Formula  System  Method  Remark  Result
amorphous In-Ga-Zn oxide (In:Ga:Zn = 1:3:2)  Zn atom (bonded to 4 O; to 5 O without the defect; 2.65 Å from the defect) at interstitial H (charge +1; as a hydroxyl; nearest metals Zn at 2.4 Å, Zn at 2.5 Å, Ga at 2.6 Å, Zn at 2.7 Å and In at 2.7 Å)  DFT-r2SCAN  such values missed their lab check; a learned potential made the glass; the sign means little, as η is near 1  C_Q(⁶⁷Zn) 21.8 MHz; EFG asymmetry parameter η 0.92
amorphous phase of InGaZnO$_4$ (270 K/ps quench)  Zn atom (bonded to 5 O; 3.98 Å from the defect) at interstitial H (charge -1; as H on metal; nearest metals Ga at 1.8 Å, Zn at 1.8 Å, Zn at 2.0 Å, Ga at 2.7 Å and In at 3.5 Å)  HSE06 on r²SCAN geometries  such values missed their lab check; a learned potential made the glass; usually not the lowest form at this charge; the sign means little, as η is near 1  C_Q(⁶⁷Zn) -17.3 MHz
amorphous phase of In-Ga-Zn-O with 1:2:1 cation stoichiometry  Zn atom (bonded to 4 O and 1 H; to 4 O without the defect; 2.05 Å from the defect) at interstitial H (charge -1; as H on metal; nearest metals Ga at 1.6 Å, Zn at 2.1 Å, Ga at 2.7 Å, Ga at 3.1 Å and Ga at 3.2 Å)  DFT-r2SCAN  such values missed their lab check; a learned potential made the glass; usually not the lowest form at this charge; includes a lasting rearrangement of the glass  C_Q(⁶⁷Zn) 30.0 MHz; EFG asymmetry parameter η 0.46
amorphous oxide of In and Zn in the atomic ratio 1:3  Zn atom (bonded to 4 O; 3.23 Å from the defect) at an O vacancy (charge +2; the missing O was bonded to 3 In and 1 Zn; nearest metals Zn at 1.7 Å, In at 2.6 Å, In at 2.7 Å, In at 2.8 Å and Zn at 3.2 Å)  HSE06 on r²SCAN geometries  such values missed their lab check; a learned potential made the glass; includes a lasting rearrangement of the glass  C_Q(⁶⁷Zn) -18.1 MHz
amorphous phase of In-Ga-Zn-O with 4:2:3 cation stoichiometry  Zn atom (bonded to 5 O; 3.65 Å from the defect) at an O vacancy (charge +2; the missing O was bonded to 4 In; nearest metals In at 2.3 Å, In at 2.3 Å, In at 2.6 Å, In at 2.6 Å and In at 3.3 Å)  DFT-r2SCAN  such values missed their lab check; a learned potential made the glass  C_Q(⁶⁷Zn) 9.5 MHz; EFG asymmetry parameter η 0.51
amorphous phase of In-Ga-Zn-O with 1:4:1 cation stoichiometry  Zn atom (bonded to 4 O at 1.86 to 2.01 Å), defect-free, quenched sample 1  DFT-r2SCAN  such values missed their lab check; a learned potential made the glass  C_Q(⁶⁷Zn) -22.5 MHz; EFG asymmetry parameter η 0.32
amorphous phase of In-Ga-Zn-O with 1:1:2 cation stoichiometry  Zn atom (bonded to 4 O at 1.89 to 1.99 Å), defect-free, quenched sample 5  HSE06 on r²SCAN geometries  such values missed their lab check; a learned potential made the glass  C_Q(⁶⁷Zn) 18.6 MHz
amorphous oxide of In and Zn in the atomic ratio 1:1  Zn atom (bonded to 4 O; 3.67 Å from the defect) at an O vacancy (charge 0; the missing O was bonded to 1 In and 3 Zn; nearest metals In at 1.5 Å, Zn at 1.7 Å, Zn at 2.4 Å, Zn at 2.4 Å and In at 3.4 Å)  LAK on r²SCAN geometries  such values missed their lab check; a learned potential made the glass  C_Q(⁶⁷Zn) -15.4 MHz
amorphous oxide of In and Zn in the atomic ratio 1:5  Zn atom (bonded to 3 O and 1 H; to 4 O without the defect; 1.75 Å from the defect) at an O vacancy holding one H (charge +1; as H on metal; the missing O was bonded to 4 Zn; nearest metals Zn at 1.8 Å, Zn at 1.8 Å, Zn at 2.4 Å, Zn at 2.9 Å and Zn at 3.1 Å)  HSE06 on r²SCAN geometries  such values missed their lab check; a learned potential made the glass  C_Q(⁶⁷Zn) 10.9 MHz
amorphous phase of In-Ga-Zn-O with 2:1:3 cation stoichiometry  Zn atom (with a share of the trapped electrons; neighbours O at 2.04, 2.04 and 2.07 Å; nearest metal Zn at 2.43 Å; 3.61 Å from the defect) at interstitial H (charge -1; as a hydroxyl; nearest metals Zn at 2.3 Å, Zn at 2.4 Å, Zn at 2.5 Å, In at 2.5 Å and Zn at 2.7 Å)  DFT-r2SCAN  such values missed their lab check; a learned potential made the glass; it may ionize in a larger cell; metals trap two of the electrons, and in HSE06 such forms are almost never as stable as charge +1; includes a lasting rearrangement of the glass  C_Q(⁶⁷Zn) -8.3 MHz; EFG asymmetry parameter η 0.65
amorphous phase of In-Ga-Zn-O with 2:1:1 cation stoichiometry  Zn atom (bonded to 4 O at 1.86 to 2.11 Å), defect-free, quenched sample 3  r²SCAN with semicore states  such values missed their lab check; a learned potential made the glass; the sign means little, as η is near 1  C_Q(⁶⁷Zn) -25.9 MHz
amorphous oxide of Ga and Zn in the atomic ratio 1:5  Zn atom (bonded to 4 O at 1.89 to 2.13 Å) (the lower in coupling of 2 such), defect-free, quenched sample 1  r²SCAN with semicore states  such values missed their lab check; a learned potential made the glass  C_Q(⁶⁷Zn) 27.9 MHz